First-principles data

intermetallic Mg₂CuAl (Amm2) by r²SCAN+SOC -> calculated band gap 0.00 eV
LaPdIn₂Si (lanthanum palladium indium silicide) (Imm2) by r²SCAN (remark: without LO-TO splitting) -> highest Γ-point phonon frequency 317 1/cm
Mg₂CdZnTe₄ (magnesium cadmium zinc telluride) (P4̄m2) by WC -> electron effective mass 0.12 m₀
B₂NP (P4̄m2) by PBEsol -> cell volume per atom 8.6 Å3/atom